rVV10 gives Nb3WSeTe7 (space group Cm) a density of states within about 0.4 eV of the Fermi energy of 0.658 states/eV per atom.